First-principles data

| formula | symmetry | theory | density of electronic states g(E) within roughly 0.2 eV on either side of the Fermi level [states/eV per atom] | degree of spin polarisation around EF [%] | maximum local spin moment [μB] |
|---|---|---|---|---|---|
| Mn4C2PSe | P-6m2 | BEEF-vdW | 0.593 | -28.78 | 2.293 |